| formula | symmetry | system | functional | remark | result |
|---|---|---|---|---|---|
| originally pristine, bare β-phase Si3N4(10-10) surface with 3 O in place of 2 N at each of 4.5 locations per square nanometer | - | A = 1.32 nm² per surface cell | r²SCAN+rVV10 | a rebuilt layer, which a real surface needn't reach; the slab may be too thin | shift of the vacuum level from the unmodified surface, relative to the potential deep in the slab -0.83 eV |
| ZrO2:Sc,F (P21/c monoclinic) with 12.5% cation-site Sc and 6.25% anion-site F | - | zero stress, one Zr28Sc4O60F4 special quasirandom structure (SQS) | PBEsol | not checked against measurements | smallest pseudocubic lattice constant 5.138 Å; pseudocubic lattice parameter b_pc, with a_pc ≤ b_pc ≤ c_pc 5.187 Å; longest pseudocubic lattice constant 5.306 Å |
| a-InGaZnO (In:Ga:Zn = 1:1:4) | - | O atom (neighbours Zn at 1.93 Å (which has 4 O), Zn at 1.95 Å (4 O), Zn at 1.99 Å (4 O), Zn at 2.03 Å (3 O); 2.96 Å from the defect) at an O vacancy (charge 0; the missing O was bonded to 1 In, 1 Ga and 1 Zn; nearest metals In at 1.1 Å, Zn at 1.8 Å, Ga at 2.9 Å, Zn at 3.1 Å and Zn at 3.3 Å), 1 eV broadening applied, energy calibrant: measured ZnO peak | r²SCAN with a full core hole | not checked against measurements; a learned potential made the glass | σ_peak (O K-edge absorption, 1st of 2 peaks) 1.07 Mb; σ_abs at O K-edge peak 2 of 2 0.37 Mb |
| a-HfO2 with a surface OH coverage of 6.7 per nm² | - | HfI4 adsorbed on a full inhibitor layer of butylphosphonic acid (bound by BuPO3H2 + OH* → PC4H10O3* + H2O; 3.3 per nm²), A = 1.19 nm², P = 10 Pa | transition-state theory on HSE06-D3(BJ)//r²SCAN+rVV10 | not checked against measurements; one patch of a glass that a learned potential made; with estimated vibrations | common logarithm of the fraction of sites occupied by the intact molecule at equilibrium at 250 °C, disregarding reactions -6.8 |
| Hf0.5Zr0.5O2 (polar orthorhombic, Pca2_1) co-doped with Al on 6.25% and Ge on 3.12% of cation sites, with charge-compensating vacancies on 1.56% of the O sublattice | - | σ = 0, one Zr15Hf14Al2GeO63 SQS supercell, coherent polarization reversal with polar/spacer layer exchange | PBEsol | not checked against measurements | switching barrier E_b 30.6 meV per formula unit; ΔE(reversed − initial), same dopant site occupancy 19.8 meV per formula unit; half the switched polarization along c 38.5 μC cm⁻² |
| reaction dmbd* → CH3C(CH)C(CH2)CH3* + H* on Ru(10-15) | - | dmbd: 2,3-dimethylbutadiene | harmonic transition-state theory on r²SCAN+rVV10//rev-vdW-DF2 | the same calculation in rev-vdW-DF2 missed its lab check on barriers | log10 of the rate constant of the forward reaction in s⁻¹ at 200 °C 4.9; log10 of the rate constant of the forward reaction in s⁻¹ at 300 °C 6.4; log10 of the rate constant of the forward reaction in s⁻¹ at 400 °C 7.4; log10 of the site-normalized backward rate constant in s⁻¹ at unit coverages, 300 °C 5.3; reactive sticking coefficient at 300 °C (log10) 0.0 |
| GaAl7N8 | No. 8 | Sn_Ga, chemically ordered alloy | DD-RSH-CAM | this method missed its lab check | highest thermodynamically stable charge state 1 e; lowest stable charge state q -1 e |
| (001)-(2×1) surface of Si with a Ge surface layer one atom thick, clean away from the reaction site | - | reaction SiHCl* → SiCl* + H* (decomposition of an adsorbed fragment; the group's H moves to a surface Ge atom that is bonded to its site) bridging neighbouring atoms of two dimers in one row (Ge and Ge), lateral cell area of 2.36 nm² | r²SCAN+rVV10 | - | ΔE_ZPE for the forward barrier, measured from the beginning of the path -0.09 eV |
| the reaction Mo((CH3)3CN)* → Mo* + (CH3)3CN* on Si-terminated hexagonal MoSi2(10-11) | - | - | optB88-vdW//rev-vdW-DF2 | the same calculation in rev-vdW-DF2 missed its lab check; the saddle has no imaginary mode on a rigid slab; the barrier may be too low, as DFT didn't follow the whole path | E_a from the adsorbed reactant 1.10 eV |
| gas-phase reaction MoO2Cl2(OMe2) → MoO2Cl2 + Me2O | - | - | PBE0-D3(BJ) | this method missed its lab check | bond dissociation enthalpy at 298 K 38.8 kJ/mol; reaction entropy at 298 K and 1 bar 152 J/(mol K) |
| amorphous InGaZnO4 (cooled at 3 K/ps) | - | Ga atom (bonded to 5 O; 3.67 Å from the defect) at interstitial H (charge -1; as H on metal; nearest metals Zn at 1.6 Å, Ga at 2.0 Å, Zn at 2.2 Å, Zn at 2.8 Å and Ga at 2.9 Å) | HSE06 on r²SCAN geometries | such values missed their lab check; a learned potential made the glass; usually not the lowest form at this charge | ⁷¹Ga quadrupolar coupling constant C_Q 29.2 MHz |
| reaction Al(N(CH3)2)2(EtCp)* → Al(N(CH3)2)2* + (EtCp)* on Al-terminated RuAl(100) | - | - | harmonic transition-state theory on r²SCAN+rVV10//rev-vdW-DF2 | the same calculation in rev-vdW-DF2 missed its lab check on barriers | log10 of the rate constant of the forward reaction in s⁻¹ at 200 °C 7.3; log10 of the rate constant of the forward reaction in s⁻¹ at 300 °C 8.5; log10 of the rate constant of the forward reaction in s⁻¹ at 400 °C 9.4; log10 of the site-normalized backward rate constant in s⁻¹ at unit coverages, 300 °C 9.3; reactive sticking coefficient at 300 °C (log10) 0.0 |